Simulation summary

Compound; Symmetry; Case; Functional; Result
Tb3NS3; Pnma; (101) surface; r2SCAN+D4; surface energy 0.79 J/m2
Li2NiW2O8; P-1, no. 2; -; r2SCAN+U; energy of formation -2.18 eV/atom
YVB4; Pbam, no. 55; (010) facet; r2SCAN+rVV10; surface energy 3.07 J/m2
NbMnP; Pnma, no. 62; double counting: fixed, kelvin: 600; r2SCAN+DMFT at 600 K with a fixed double counting, paramagnetic; "paramagnet's gap by DMFT 0.0 eV; largest instantaneous local moment along one axis by DMFT 2.21 μB"
Cu2InBSe4; I-4, no. 82; -; PBEsol; "mean surface energy of the equilibrium shape 0.368 J/m²; share of the equilibrium shape on its main form of face 50 %; flatness of the equilibrium shape 1; elongation of the equilibrium shape 1.2; sphericity of the equilibrium shape 0.92; formation energy of a 5 nm particle -0.181 eV per atom"
FeGaO4; P21/c; -; r²SCAN; bulk modulus 212 GPa
Ta4N5; I4/m, no. 87; -; r²SCAN; "shear modulus 182 GPa; Young's modulus 458 GPa"
GaTiTaO6; P4_2nm, no. 102; -; HSE06; calculated band gap 3.56 eV